First-principles data

Compound & Symmetry & Case & Method & Remark & Result \\
\hline
C3H6CrN2O6 & P21/m & -1.5% biaxial strain in the (001) plane & r2SCAN+rVV10 & - & longest Cr bond length in the first coordination shell 1.561 Å \\
CrCo$_2$ & Cm & under an applied pressure of 8 GPa & DFT (PBEsol) & - & longest Cr bond length in the first coordination shell 2.493 Å; volume strain ε$_V$ -2.656 % \\
IrCr2SbO8 & Cmmm & - & r2SCAN meta-GGA & doubtful & longest Cr bond length in the first coordination shell 1.977 Å \\
Mo$_5$Cr & C2/m & +1% axial strain in the [010] direction & r2SCAN meta-GGA & - & longest Cr bond length in the first coordination shell 2.677 Å; average strain perpendicular to the loading direction -0.242 % \\
Cr$_3$WTi$_2$C$_6$ & C2/m & -1.5% axial strain in the [010] direction & r2SCAN meta-GGA & - & longest Cr bond length in the first coordination shell 2.118 Å; average strain perpendicular to the loading direction 0.360 % \\
CrFCl2 & Immm & - & r2SCAN+rVV10 & - & longest Cr bond length in the first coordination shell 1.917 Å \\
CrRuP & Pnma & - & r2SCAN meta-GGA & - & longest Cr bond length in the first coordination shell 3.266 Å \\